First-principles data

- 20-micron film of diamond-structure carbon containing 2 × 10¹⁵ dopants per cm³: PBE bands corrected to HSE06 with PBE electron-phonon scattering, in an energy-diffusion equation field strength for an electron impact ionisation rate of 10⁴ per cm 5.22 MV/cm
- Al8Ga28N36 containing magnesium as an impurity: HSE06 level and multiphonon plus radiative capture, with detailed balance DLTS T_max 162 K